{"formula": "BaSn2Br6", "sg": "P21/c", "xc": "HSE06+D3", "net magnetic moment [μB per atom]": 0.0}
{"formula": "TcBe16Sn15As32", "sg": "P-4, No. 81", "xc": "r2SCAN", "remark": "the magnetic order is undecided", "net magnetic moment [μB per atom]": 0.0}
{"formula": "GeSbSe", "sg": "C2/m", "xc": "r²SCAN+D4", "net magnetic moment [μB per atom]": 0.0}
{"formula": "Pd2BiTe", "sg": "P-6m2, No. 187", "xc": "r2SCAN", "net magnetic moment [μB per atom]": 0.0}